When Ni18SiSb17 in P-62m is calculated with r²SCAN, the cell volume per atom is 17 Å³/atom.

When Pb$_{2}$Ta$_{2}$O$_{7}$ in C2, monoclinic is calculated with r²SCAN, the compression modulus is 102 GPa.

When NaAc$_{3}$CdO$_{6}$ in R3m, rhombohedral is calculated with r²SCAN, the rigidity modulus is 31 GPa and the Young's modulus of elasticity is 84 GPa.

We ran r²SCAN on Sc$_{2}$Hf$_{3}$CN$_{4}$ in I4/mmm, tetragonal and found that its formation energy is -1.9 eV/atom.

When a neutral vacancy on the barium sublattice (V$_\text{Ba}$) in BaAuSi in P6$_{3}$/mmc, hexagonal is calculated with r²SCAN, the vacancy-induced Δμ$_{tot}$ is 0.00 μ_B.

We ran r²SCAN on MnNi$_{2}$Ag$_{3}$ in Fd$\bar{3}$m, cubic and found that its compression modulus is 123 GPa.

We ran HSE on Ga3Al5O12 in Cm and found that its computed energy gap is 5.4 eV.

We ran r²SCAN on CsMg2(BF4)5 in P-1 and found that its calculated density is 2.31 g/cm^3, its ΔE vs. competing phases is 12 meV/atom and its cohesion energy is 5.15 eV/atom.

When RbCd$_{26}$S$_{26}$F in Fm$\bar{3}$m, cubic is calculated with r²SCANh, the formation energy is -0.8 eV/atom.

When Ir2PtGe7 in I4/mmm (compare: mixture) is calculated with LDA against the same mixture relaxed again, the LDA energy relative to the mixture of competing phases is 7 meV/atom.

We ran r²SCAN+rVV10 on Cs5Th10Ga24 in Pmm2 and found that its calculated density is 6.76 g/cm^3, its ΔE vs. competing phases is 36 meV/atom, its cohesion energy is 4.18 eV/atom and its D(E$_{F}$) is 0.27 per eV per atom.

We ran HSE on BiSiBO5 in P31 and found that its computed smallest direct gap is 5.43 eV and its computed electronic band gap E$_{g}$ with SOC included is 4.34 eV.